Simulation summary

crystal  case  method  remark  stable charge with the Fermi level at the VBM of GaAs [e]  stable charge with the Fermi level at the CBM of GaAs [e]
As monovacancy near the interface of Al2O3-capped, Ga-terminated GaAs(001)  4.7 Å into the GaAs from interface 1, the upper cation-terminated (001) face of GaAs against Al2O3, site bonded to 4 Ga  HISS  one site in one model; shallow levels aren't counted; a nearby site is lower; a lower state of another sort isn't counted; the defect moves or rebonds away from this site  3  -3
Ga on As's site near the interface of HfO2 on GaAs(110)  5.2 Å into the GaAs from interface 1, the upper (110) face of GaAs against HfO2, at a site bonded to 4 Ga  HISS  one site in one model; shallow levels aren't counted  1  -2